First-principles data

When the reaction Hf* + CH3SH(g) → Hf(SCH3)* + H* (on O) at a top Hf atom (originally bonded to 6 O) on adsorbate-free m-HfO2(-111) (1.31 nm² slab cell) is calculated with r2SCAN+rVV10 (remark: not checked against measurements), the reaction energy of the ligand uptake step is -1.90 eV. We ran r2SCAN+rVV10 on rescaled rev-vdW-DF2 geometries on In_Cu in Cu(110) (site depth 2.5 Å) (remark: the same calculation in rev-vdW-DF2 missed its lab check on pure metals) and found that its In-on-Cu defect formation energy E_f (chemical potentials: gas-phase InH3 − 3/2 H2 for In, elemental solid for Cu) is -1.66 eV and its energy change on moving the impurity to this site from an equivalent site 3.7 Å below the surface is 0.02 eV.